{"formula": "Ir6MoTi", "sg": "#187", "xc": "r2SCAN meta-GGA", "B_0 [GPa]": 342}
{"formula": "Ti6Si2S", "sg": "P-62m", "xc": "r2SCAN meta-GGA", "B_0 [GPa]": 154}
{"formula": "Rh2IrGa4", "sg": "Cmmm", "xc": "r2SCAN meta-GGA", "B_0 [GPa]": 184}
{"formula": "Fr2TeBr4Cl2", "sg": "#139", "xc": "r2SCAN+rVV10", "B_0 [GPa]": 15}
{"formula": "Ni3CoY4", "sg": "#25", "xc": "r2SCAN meta-GGA", "B_0 [GPa]": 73}
{"formula": "PdTe2O5", "sg": "#15", "xc": "r2SCAN+rVV10", "B_0 [GPa]": 46}
{"formula": "In3AgSr2", "sg": "#8", "xc": "r2SCAN meta-GGA", "B_0 [GPa]": 42}
{"formula": "AgS2O6F2", "sg": "#14", "xc": "r2SCAN meta-GGA", "B_0 [GPa]": 18}
{"formula": "Ga4Rh2RuCa", "sg": "#166", "xc": "r2SCAN meta-GGA", "B_0 [GPa]": 103}
{"formula": "V2U2O11", "sg": "#14", "xc": "r2SCAN meta-GGA", "B_0 [GPa]": 41}
{"formula": "Al3V4Ti2C3", "sg": "#15", "xc": "r2SCAN meta-GGA", "B_0 [GPa]": 175}
{"formula": "Mg2EuSb2", "sg": "#164", "xc": "r2SCAN+rVV10", "B_0 [GPa]": 44}
{"formula": "ZnTaTi2", "sg": "#123", "xc": "r2SCAN meta-GGA", "B_0 [GPa]": 120}
{"formula": "Sn3GaMg4", "sg": "#123", "xc": "r2SCAN meta-GGA", "B_0 [GPa]": 51}
{"formula": "AuV", "sg": "#12", "xc": "r2SCAN meta-GGA", "B_0 [GPa]": 134}
{"formula": "PtCoLa2N", "sg": "#123", "xc": "r2SCAN meta-GGA", "B_0 [GPa]": 111}
{"formula": "Pr2Li2Ge3", "sg": "#63", "xc": "r2SCAN meta-GGA", "B_0 [GPa]": 65}
{"formula": "Sr3IrGa", "sg": "Pmmn", "xc": "r2SCAN meta-GGA", "B_0 [GPa]": 25}
{"formula": "Rb2BiWO8P", "sg": "#73", "xc": "r2SCAN meta-GGA", "B_0 [GPa]": 51}
{"formula": "ScYTe3", "sg": "#11", "xc": "r2SCAN+rVV10", "B_0 [GPa]": 36}
{"formula": "Li2B2S5", "sg": "#63", "xc": "r2SCAN meta-GGA", "B_0 [GPa]": 21}
{"formula": "Sc4PTe2Se", "sg": "#10", "xc": "r2SCAN meta-GGA", "B_0 [GPa]": 79}
{"formula": "ZnPd8Sb2", "sg": "#71", "xc": "r2SCAN meta-GGA", "B_0 [GPa]": 152}
{"formula": "CeSrLi2F8", "sg": "#82", "xc": "r2SCAN meta-GGA", "B_0 [GPa]": 69}